Computed values

PBEsol run on ordered CdSe0.5Te0.5 [P-4m2, #115] finished: atomic volume = 30.9 Å3/atom
PET-OMAD-S (machine-learned potential) run on ordered Sn0.5Si0.25Ge0.25O2 [Pmmm, #47] finished: atomic volume = 10.5 Å3/atom